compound  space group  method  result
Ge2SeI2  R-3m  r2SCAN+rVV10 shifted to the HSE06 gap  n(E ⊥ c) at 589 nm 5.08; index of refraction along c at a wavelength of 589 nm 4.25
C4H9CaCl2N3O11  P-1  r2SCAN+rVV10  nearest-neighbour bond length d(Ca–O) 2.31 angstrom
Ca4Te2SeS  P2/m  r2SCAN+rVV10  nearest-neighbour bond length d(Ca–S) 2.93 angstrom; nearest-neighbour bond length d(Ca–Se) 2.97 angstrom; nearest-neighbour bond length d(Ca–Te) 3.10 angstrom
PaNaBr4  C2/m  r2SCAN+rVV10  effective electron mass at 10° to the c direction 5.8 m_0; electron effective mass along the b axis 9.8 m_0; CB effective mass m_e* at 10° from the a* direction 16 m_0